Simulation summary

formula & space group & case & experiment & theory & remark & result \\
\hline
HfPtSe6Sn & R3 & - & - & vdW-DF3-opt2 & - & formation enthalpy -0.64 eV atom⁻¹ \\
Hg2MgSeTe2 & Imm2 & at 3 GPa & - & HSE06 & - & average volume per atom 30.5 A^3/atom \\
Ba3O8Ta2 & R-3m & - & - & DD-RSH-CAM & - & calculated E_gap 7.68 eV \\
SnGeSe4 & C2/m & -1.5% biaxial strain in the (100) plane & - & r2SCAN+D3(BJ) & - & calculated E_gap 0.31 eV \\
K2Se4TaTl & I-42m & - & - & r2SCAN & - & average volume per atom 32.2 A^3/atom \\
Cd4Hg4S7Se & P3m1 & - & - & r2SCAN & - & lowest zone-center optical phonon frequency (negative if imaginary) 14.86 cm-1 \\
AuGe2LaPd & I-4m2 & - & - & r2SCAN & - & electronic DOS in a window of about ±0.2 eV centered on the Fermi energy 0.358 states/eV per atom; Drude plasma energy ħω_p averaged over directions 5.374 eV; Drude ħω_p (ab-plane component) 4.777 eV; Drude plasma energy ħω_p along the c axis 6.403 eV; directionally averaged resistivity–mean free path product 13.67 10⁻¹⁶ Ω m²; basal-plane ρλ 17.04 10⁻¹⁶ Ω m² \\
Cu2SSeSnTe2Zn & Cm & - & - & HISS & doubtful & calculated minimum direct energy gap 0.897 eV \\
ordered Sr0.5Ca0.5Te & R-3m & - & - & HSE06 & - & calculated E_gap 2.39 eV \\
Ni3Sb & Pm-3m & - & Ni3Sb (δ, Pmmn): formation enthalpy -75.3 kJ/mol & PET-OMat-S (machine-learned potential) & - & formation enthalpy -0.13 eV atom⁻¹ \\
BaO3W & Pm-3m & - & - & r2SCAN & - & average volume per atom 13.2 A^3/atom \\
GeNb4V & Amm2 & - & - & HSE06 & - & electronic DOS in a window of about ±0.4 eV centered on the Fermi energy 0.679 states/eV per atom; highest Γ-point phonon frequency of the simulation cell 265.5 cm-1 \\